DFT results

r2SCAN+rVV10 gives dimerized Si0.5Ge0.5(100) (2×1) with one H at each end of every dimer, after O adsorption at an areal density of 1.6 atoms per nm² (A = 1.23 nm² per surface cell) (remark: a rebuilt layer, which a real surface needn't reach; one random arrangement of the alloy) a mean Bader charge before the modification (surface Si bonded to 1 O of the added atoms) of 0.52 e, a mean Bader charge after the modification (surface Si bonded to 1 O of the added atoms) of 1.45 e, a mean length of the intact back bonds to Ge, Si before the modification (surface Si bonded to 1 O of the added atoms) of 2.416 Å and a mean length of the intact back bonds to Ge, Si after the modification (surface Si bonded to 1 O of the added atoms) of 2.387 Å.
r2SCAN+rVV10 predicts that initially bare a-Al2O3 with 2.7 HF adsorbed per nm² (A = 1.11 nm² per surface cell) (remark: a rebuilt layer, which a real surface needn't reach; one patch of a glass that a learned potential made) has a mean Bader charge before the modification (surface Al bonded to 1 F of the added atoms) of 2.58 e, a mean Bader charge after the modification (surface Al bonded to 1 F of the added atoms) of 2.60 e, a mean length of the intact back bonds to O before the modification (surface Al bonded to 1 F of the added atoms) of 1.802 Å and a mean length of the intact back bonds to O after the modification (surface Al bonded to 1 F of the added atoms) of 1.847 Å.
r2SCAN+rVV10 gives OH-bearing a-SiO2 + 2.8 HCl(ads)/nm² in a rearranged geometry (A = 1.45 nm² per surface cell) (remark: a rebuilt layer, which a real surface needn't reach; one patch of a glass that a learned potential made) a mean Bader charge before the modification (surface Si bonded to 1 Cl of the added atoms) of 3.35 e, a mean Bader charge after the modification (surface Si bonded to 1 Cl of the added atoms) of 3.29 e, a mean length of the intact back bonds to O before the modification (surface Si bonded to 1 Cl of the added atoms) of 1.633 Å and a mean length of the intact back bonds to O after the modification (surface Si bonded to 1 Cl of the added atoms) of 1.621 Å.
r2SCAN+rVV10 predicts that the (-111) surface of monoclinic ZrO2, bare at first, then loaded with 3.0 HBr per nm² (A = 1.33 nm² per surface cell) (remark: a rebuilt layer, which a real surface needn't reach) has a mean Bader charge before the modification (surface Zr bonded to 1 Br of the added atoms) of 2.65 e, a mean Bader charge after the modification (surface Zr bonded to 1 Br of the added atoms) of 2.63 e, a mean length of the intact back bonds to O before the modification (surface Zr bonded to 1 Br of the added atoms) of 2.150 Å and a mean length of the intact back bonds to O after the modification (surface Zr bonded to 1 Br of the added atoms) of 2.150 Å.
r2SCAN+rVV10 predicts that a rearranged hydroxyl-terminated (OH) hexagonal La2O3(0001) slab in which Br atoms replace 2.5 OH groups per nm² (A = 1.20 nm² per surface cell) (remark: a rebuilt layer, which a real surface needn't reach) has a mean Bader charge before the modification (surface La bonded to 1 Br of the added atoms) of 2.15 e, a mean Bader charge after the modification (surface La bonded to 1 Br of the added atoms) of 2.13 e, a mean length of the intact back bonds to O before the modification (surface La bonded to 1 Br of the added atoms) of 2.519 Å and a mean length of the intact back bonds to O after the modification (surface La bonded to 1 Br of the added atoms) of 2.500 Å.
r2SCAN+rVV10 predicts that a GaN(10-10) slab with 4.1 HF per nm² adsorbed on its originally bare surface (A = 0.99 nm² per surface cell) has a mean Bader charge before the modification (surface Ga bonded to 1 F of the added atoms) of 1.55 e, a mean Bader charge after the modification (surface Ga bonded to 1 F of the added atoms) of 1.80 e, a mean length of the intact back bonds to N before the modification (surface Ga bonded to 1 F of the added atoms) of 1.867 Å and a mean length of the intact back bonds to N after the modification (surface Ga bonded to 1 F of the added atoms) of 1.935 Å.
r2SCAN+rVV10 predicts that Si(111):H with one H on every top-layer Si atom, plus 5.2 adsorbed H per nm² (A = 1.15 nm² per surface cell) (remark: a rebuilt layer, which a real surface needn't reach) has a mean Bader charge before the modification (lifted surface Si bonded to 2 H of the added atoms) of -0.01 e and a mean Bader charge after the modification (lifted surface Si bonded to 2 H of the added atoms) of 2.08 e.
r2SCAN+rVV10 gives initially bare amorphous InGaZnO4, after adsorbing 12.0 H per nm² (1.16 nm² cell) (remark: a rebuilt layer, which a real surface needn't reach; one patch of a glass that a learned potential made) a mean Bader charge before the modification (lifted surface O bonded to 1 H of the added atoms) of -1.27 e, a mean Bader charge after the modification (lifted surface O bonded to 1 H of the added atoms) of -1.26 e, a mean length of the intact back bonds to Ga, Zn before the modification (lifted surface O bonded to 1 H of the added atoms) of 1.860 Å and a mean length of the intact back bonds to Ga, Zn after the modification (lifted surface O bonded to 1 H of the added atoms) of 1.956 Å.